{"compound": "bixbyite In2O3", "space_group": "Ia-3", "system": "Mg on In's site next to a vacancy of In, on the In site with 6 O neighbours at a mean 2.18 Å and the In site with 6 O neighbours at a mean 2.19 Å, net spin 2 μB at charge 0 and 1 μB at charge -1", "method": "HISS", "remark": "the carrier changes its orbital on the way; one vibration describes it poorly; the host also self-traps holes; such barriers missed their lab check, and real ones can be far lower", "Marcus capture barrier (hole capture at charge -1) [eV]": 0.01}
{"compound": "zinc monoxide (ZnO)", "system": "Bi_Zn center, net spin 1 μB at charge +2 and 0 μB at charge +1", "method": "DD-r²SCAN", "remark": "such barriers missed their lab check, and real ones can be far lower", "Marcus capture barrier (electron capture at charge +2) [eV]": 1.12, "classical capture barrier from the configuration-coordinate curves (hole capture at charge +1) [eV]": 0.00, "Marcus capture barrier (hole capture at charge +1) [eV]": 0.00}
{"compound": "hafnium(IV) silicate (HfSiO4)", "space_group": "I4_1/amd", "system": "La_Hf center, net spin 2 μB at charge +1 and 1 μB at charge 0", "method": "HISS", "remark": "the carrier changes its orbital on the way; such barriers missed their lab check, and real ones can be far lower", "Marcus capture barrier (hole capture at charge 0) [eV]": 0.08}
{"compound": "rutile titanium(IV) oxide", "space_group": "P4_2/mnm", "system": "Ni_Ti center, net spin 2 μB at charge +2 and 1 μB at charge +1", "method": "HISS", "remark": "the same atoms are lower as another defect; the spin is unsure; one charge is never the lowest (negative U); depends on the cell's size; such barriers missed their lab check, and real ones can be far lower", "Marcus capture barrier (electron capture at charge +2) [eV]": 0.79}
{"compound": "alpha-quartz silicon(IV) oxide", "system": "(Al_Si–C_Si) defect complex, net spin 2 μB at charge +1 and 1 μB at charge 0", "method": "HISS", "remark": "the carrier changes its orbital on the way; such barriers missed their lab check, and real ones can be far lower", "Marcus capture barrier (hole capture at charge 0) [eV]": 0.04}
{"compound": "hafnium zirconate (HfZrO4)", "space_group": "Pc", "system": "Fe_Hf center, net spin 4 μB at charge +2 and 5 μB at charge +1, in a metastable form at charge +1", "method": "r2SCAN", "remark": "the same atoms are lower as another defect; a lower electronic state was found; the host also self-traps holes; from an extrapolated curve; such barriers missed their lab check, and real ones can be far lower", "Marcus capture barrier (hole capture at charge +1) [eV]": 0.08}
{"compound": "elemental silicon (Si)", "system": "(Ga_Si–Fe_i) defect complex, net spin 4 μB at charge +1 and 3 μB at charge 0", "method": "HISS", "remark": "the carrier changes its orbital on the way; such barriers missed their lab check, and real ones can be far lower", "Marcus capture barrier (hole capture at charge 0) [eV]": 0.18}
{"compound": "baddeleyite (zirconium(IV) oxide)", "system": "substitutional vanadium on the zirconium site, net spin 1 μB at charge 0 and 2 μB at charge -1", "method": "DD-r²SCAN", "remark": "the carrier changes its orbital on the way; the host also self-traps holes; such barriers missed their lab check, and real ones can be far lower", "Marcus capture barrier (hole capture at charge -1) [eV]": 0.34}
{"compound": "monoclinic hafnium(IV) oxide", "space_group": "P2_1/c", "system": "(Ta_Hf–H_i) defect complex, net spin 0 μB at charge 0 and 1 μB at charge -1", "method": "DD-r²SCAN", "remark": "such barriers missed their lab check, and real ones can be far lower", "Marcus capture barrier (electron capture at charge 0) [eV]": 0.02}
{"compound": "wurtzite AlN", "space_group": "P63mc", "system": "C on N's site next to a vacancy of Al, net spin 1 μB at charge -1 and 0 μB at charge -2", "method": "r2SCAN", "remark": "one charge is never the lowest (negative U); such barriers missed their lab check, and real ones can be far lower", "Marcus capture barrier (hole capture at charge -2) [eV]": 0.98}
{"compound": "beta-trisilicon tetranitride", "system": "(B_Si–Si_N) defect complex, on the N site with 3 Si neighbours at a mean 1.73 Å, net spin 0 μB at charge 0 and 1 μB at charge -1", "method": "DD-r²SCAN", "remark": "the same atoms are lower as another defect; one charge is never the lowest (negative U); such barriers missed their lab check, and real ones can be far lower", "Marcus capture barrier (electron capture at charge 0) [eV]": 0.13}
{"compound": "beta-gallium sesquioxide", "system": "(Mg_Ga–V_Ga) defect complex, on the Ga site with 4 O neighbours at a mean 1.84 Å and the Ga site with 6 O neighbours at a mean 2.00 Å, net spin 2 μB at charge -2 and 1 μB at charge -3, in a metastable form at charge -3", "method": "HSE06", "remark": "the pair isn't bound at some charges; the host also self-traps holes; its two charges lie on unlike sites; such barriers missed their lab check, and real ones can be far lower", "Marcus capture barrier (hole capture at charge -3) [eV]": 0.35}
{"compound": "4H-carborundum", "space_group": "P6_3mc", "system": "(Mg_Si–V_Si) defect complex, on the quasi-cubic site of Si and the quasi-cubic site of Si, net spin 0 μB at charge 0 and 1 μB at charge -1, in a metastable form at charge 0", "method": "DD-r²SCAN", "remark": "the same atoms are lower as another defect; may be a broken-symmetry spin state; such barriers missed their lab check, and real ones can be far lower", "Marcus capture barrier (hole capture at charge -1) [eV]": 0.13}
{"compound": "α-aluminum(III) oxide", "system": "(Ge_Al–V_O) defect complex, net spin 1 μB at charge +2 and 0 μB at charge +1", "method": "r2SCAN", "remark": "one charge is never the lowest (negative U); such barriers missed their lab check, and real ones can be far lower", "Marcus capture barrier (electron capture at charge +2) [eV]": 2.27, "classical capture barrier from the configuration-coordinate curves (hole capture at charge +1) [eV]": 0.01, "Marcus capture barrier (hole capture at charge +1) [eV]": 0.01}
{"compound": "cubic yttrium sesquioxide", "space_group": "Ia-3", "system": "Ni_Y center, on the Y site with 6 O neighbours at a mean 2.28 Å, net spin 1 μB at charge +2 and 0 μB at charge +1, in a metastable form at charge +2", "method": "HSE06", "remark": "the same atoms are lower as another defect; the host also self-traps holes; from an extrapolated curve; such barriers missed their lab check, and real ones can be far lower", "Marcus capture barrier (hole capture at charge +1) [eV]": 0.17}
{"compound": "rhombohedral lanthanum aluminium oxide", "space_group": "R-3c", "system": "H_i center, net spin 1 μB at charge 0 and 0 μB at charge -1", "method": "r2SCAN", "remark": "one charge is never the lowest (negative U); other motions may carry the capture; one vibration describes it poorly; such barriers missed their lab check, and real ones can be far lower", "Marcus capture barrier (hole capture at charge -1) [eV]": 0.12}
{"compound": "zinc-blende SiGe", "system": "Ag_Si center, an ordered alloy, net spin 2 μB at charge -1 and 1 μB at charge -2", "method": "HISS", "remark": "the spin is unsure; such barriers missed their lab check, and real ones can be far lower", "Marcus capture barrier (electron capture at charge -1) [eV]": 0.05, "Marcus capture barrier (hole capture at charge -2) [eV]": 1.76}
{"compound": "gallium mononitride (GaN)", "system": "(V_Ga–F_i) defect complex, net spin 1 μB at charge +1 and 2 μB at charge 0", "method": "HISS", "remark": "the spin is unsure; may be a broken-symmetry spin state; the same atoms are lower as another defect; other motions may carry the capture; such barriers missed their lab check, and real ones can be far lower", "Marcus capture barrier (electron capture at charge +1) [eV]": 0.99}
{"compound": "hexagonal La2O3", "space_group": "P-3m1", "system": "vanadium (V, which isn't a vacancy) on La's site, net spin 1 μB at charge +1 and 2 μB at charge 0", "method": "r2SCAN", "remark": "such barriers missed their lab check, and real ones can be far lower", "Marcus capture barrier (electron capture at charge +1) [eV]": 0.04}